First-principles data

Q: What does HSE06 on r2SCAN+rVV10 geometries give for monolayer boron phosphide on a polar monolayer of CuInP2Se6 (2×2 on 1×1 cells, the polar layer strained to fit, as the polar layer's dipole switches from away from boron phosphide to toward it) (remark: not checked against measurements)?
A: The change in the valence band offset (boron phosphide's edge minus the polar layer's) is -0.333 eV, the change in the conduction band offset (boron phosphide's edge minus the polar layer's) is -0.444 eV and the change in the mean electrostatic potential at boron phosphide's atoms relative to the polar layer's is 0.370 V.